| crystal | space group | case | theory | mean width of the phonons, as a share of their frequency, at 300 K by the Boltzmann equation in r2SCAN [%] | share of the lattice thermal conductivity that is tunnelling between modes at 300 K by the Boltzmann equation in r2SCAN [%] |
|---|---|---|---|---|---|
| Ni2CoS6 | Pbca | temperature: 300 | Boltzmann equation in r²SCAN | 0.81 | 5.36 |